Simulation summary

When SnGePt2O8 (Immm) is calculated with r2SCAN+rVV10, the energy of formation is -1.25 eV per atom. We ran DFT-HSE06 on Cu4PbCa3As4F4 (I4mm) and found that its energy of formation is -1.58 eV per atom. We ran rVV10 on a 2D sheet of Bi5SbS2Te7 (Cm) (1-layer slab) and found that its energy of formation is -0.16 eV per atom. We ran PET-OMat-S (machine-learned potential) on Ca2Au3InGa4 (P-4m2) and found that its energy of formation is -0.51 eV per atom. We ran DFT-HSE06 on RuZr6S (P-1) (remark: doubtful: it includes the strain energy of another functional's geometry) and found that its energy of formation is -0.55 eV per atom. When NiCo4Ru (Amm2) is calculated with DFT-HSE06 (remark: doubtful: it includes the strain energy of another functional's geometry), the energy of formation is 0.09 eV per atom. When Ba2H2Br3Cl (Pm) is calculated with PET-MAD-S 1.6 (machine-learned potential), the energy of formation is -2.05 eV per atom. We ran PET-OMAD-S (machine-learned potential) on La4Zn4SiGe3 (Imm2) and found that its energy of formation is -0.68 eV per atom. When Ga4AlSb5 (I-4m2) is calculated with DFT-HSE06, the energy of formation is -0.25 eV per atom. When V7Ti5 (P-3m1) is calculated with DFT-HSE06 (remark: doubtful: it includes the strain energy of another functional's geometry), the energy of formation is 0.16 eV per atom. When TaO2 (I41/a) is calculated with vdW-DF-cx (remark: doubtful: it includes the strain energy of another functional's geometry), the energy of formation is -2.81 eV per atom. When Hf4N (Cmmm) is calculated with DFT-r2SCAN, the energy of formation is -0.81 eV per atom.